First-principles data

Crystal, Space group, System, Functional, Remark, Result
CH₃GeNO, #62, -, r2SCAN+rVV10, -, mh* (harmonic average over directions) 2.505 m_0
LiAg₂TaSe₄, #82, -, SOGGA, -, mh* (harmonic average over directions) 0.768 m_0
H₄MnO₂Cl₂, #12, [001] axis strained uniaxially by +1.5%, LDA+U, not the ground state; doubtful, mh* (harmonic average over directions) 1.333 m_0
LiAlO₂, #194, pressure: 4 GPa, MS-B86bl, -, mh* (harmonic average over directions) 1.166 m_0
Cd3Be2STe4, Cm, +3% shear strain between [010] and [100], DFT-r2SCAN, doubtful, mh* (harmonic average over directions) 0.322 m_0
K5AgO2Se, P4/mmm, -2% uniaxial strain along [001], DFT-PBEsol, -, mh* (harmonic average over directions) 1.929 m_0; E(ε) − E(0) 2.162 meV atom⁻¹; uniaxial stress (tension positive) -1.273 GPa
Ge6SnSi3C6, Pm, -, rSCAN, -, mh* (harmonic average over directions) 0.411 m_0
LuOBr, #59, lattice fixed to that of ScOBr, rev-vdW-DF2, -, mh* (harmonic average over directions) 0.684 m_0
orthorhombic-I ZrO₂, -, under +1.5% shear between [010] and [001], DFT-r2SCAN, -, mh* (harmonic average over directions) 2.186 m_0; E(ε) − E(0) 1.018 meV atom⁻¹; tangential stress 1.914 GPa
Li7TaO6, R3, +4.5% shear strain between [11-20] and [1-100], DFT-r2SCAN, -, mh* (harmonic average over directions) 1.226 m_0; E(ε) − E(0) 3.254 meV atom⁻¹; tangential stress 2.503 GPa
2H delafossite CuGaO₂, -, [0001] axis strained uniaxially by +1%, DFT-PBEsol, doubtful, mh* (harmonic average over directions) 4.147 m_0
C₁₄H₆Mn₂O₆, #2, pressure: 6 GPa, r2SCAN+D3(BJ), doubtful, mh* (harmonic average over directions) 8.758 m_0